Computed values

With PBEsol, we obtain for MnFeCo3Ni3 in C2/m a lattice constant a of 6.959 Å, a lattice constant b of 6.931 Å, a lattice constant c of 4.939 Å, a density of 9.095 g/cm³, a mean distance to the nearest neighbour of 2.456 Å and a β of the conventional cell of 134.7 °.
Calculations on Hf3Ru4Al in R-3m with PBEsol+DMFT yield a largest lasting moment of a d shell in the paramagnet of 0.016 μB and a largest instantaneous moment of a d shell of 1.440 μB.
Calculations on Ga2Ge2O7 in C2/m with PBEsol yield an electron effective mass of 0.26 m_e.
Calculations on Zr5Ti3N4 in Pmm2 with r2SCAN+D3(BJ) yield a density of states within about 0.4 eV of the Fermi level of 0.493 states/eV per atom.
Calculations on Se_Te (next to 4 Zn) in MgCdZn2Te4 in P3m1 (substitution level 1/16) with PBEsol yield a calculated widest gap near the Fermi level of 0.881 eV and a calculated gap between filled and empty levels of 0.881 eV.
With HISS, we obtain for Fr2HgF2Cl2 in I4/mmm a calculated smallest direct gap of 5.458 eV.
Calculations on Ni2SnO4 in Fd-3m with r2SCAN yield an electron effective mass of 0.33 m_e.
With r2SCAN, we obtain for a (010)-oriented MnP-type IrSi surface in Pnma (9.7 Å thick film) a mean distance to the nearest neighbour of 2.345 Å, a distance between the film's outermost nuclei of 7.934 Å and a shortest distance between two atoms of 2.307 Å.
With HSE06, we obtain for InSn5Ge6Si4 in P1 (dopants close together) (remark: doubtful: it includes the strain energy of another functional's geometry) an interaction energy of the pair (negative for attraction) of 0.044 eV.
Calculations on a (100)-oriented Sc2S2Se surface in Immm (11.1 Å thick film) with r2SCAN yield a calculated band gap of 1.5 eV.
With HSE06, we obtain for neutral H_i in SrSc2TiO6 in Pmn21 (40 atoms per supercell) a calculated widest gap near the Fermi level of 2.705 eV, a calculated gap between filled and empty levels of 2.181 eV, a net spin moment of the cell of 1 μB and a largest spin moment on one atom of 0.708 μB.
Calculations on a neutral S vacancy (next to 1 Ti and 2 Zr) in a sheet of Zr3TiS8 (36-atom cell) with PBEsol (remark: doubtful: the moment doesn't fit the electron count, so bands are partly filled on this k-mesh) yield a calculated widest gap near the Fermi level of 0.915 eV and a calculated gap between filled and empty levels of 0.000 eV.
With r2SCAN, we obtain for a (001)-oriented CsAgCl2 surface in Cmcm (5.5 Å thick film) a calculated band gap of 3.4 eV. Experiment gives CsAgCl2 (Cmcm) an optical gap of 4.38 eV (powder, indirect, microcrystals grown with NaCl additive (Na/Ag = 0.5), Tauc plot).
With PBEsol+D3(BJ), we obtain for Mg5Zn4Al4 in I4/m a density of states within about 0.4 eV of the Fermi level of 0.375 states/eV per atom.
With SevenNet-l3i5+D3(BJ) (machine-learned potential), we obtain for Y4HfZr2O12 in P-1 a shear modulus (Hill average) of 74.76 GPa, a Young's modulus (Hill average) of 194.3 GPa, a highest zone-centre vibration of the computed cell of 711.0 cm⁻¹, an energy of mixing from Y4Zr3O12 and Y4Hf3O12 in the P-1 structure of -4.030 meV/atom, a Poisson's ratio (Hill average) of 0.300 and a longitudinal speed of sound in a polycrystal of 6.623 km/s.
With PET-OMat-S (machine-learned potential), we obtain for Ga4PSb3 in P-43m a Vickers hardness (empirical estimate) of 4.652 GPa, a longitudinal speed of sound in a polycrystal of 4.229 km/s, a transverse speed of sound in a polycrystal of 2.462 km/s and an elastic Debye temperature of 269.2 K.